Relaxed structures from a DFT study of the gas-phase addition RuO4 + N2H4 → RuO3(NH2NH)(OH)

They can include metastable forms and fragments. Learned potentials proposed many of the starting structures.

A free molecule (4 H, 2 N, 4 O and 1 Ru atoms, singlet), relaxed in ωB97X-D3(BJ):
11
pbc="F F F"
Ru -1.027 0.334 0.596
N 1.162 0.208 -0.02
H 1.902 -0.239 0.511
N 1.509 0.38 -1.28
H 0.738 0.654 -1.878
H 2.289 -0.127 -1.674
O -0.721 -1.512 0.802
H -1.548 -1.937 1.077
O -2.682 0.145 0.998
O -1.158 0.852 -0.997
O -0.465 1.241 1.865

A free molecule (4 H, 2 N, 4 O and 1 Ru atoms, triplet), relaxed in ωB97X-D3(BJ):
11
pbc="F F F"
Ru -1.052 0.277 0.566
N 1.145 -0.017 -0.098
H 1.92 -0.404 0.431
N 1.55 0.495 -1.247
H 0.784 0.77 -1.854
H 2.416 0.185 -1.665
O -0.823 -1.553 0.921
H -1.656 -1.92 1.251
O -2.699 0.222 1.025
O -1.187 0.681 -1.057
O -0.396 1.265 1.725
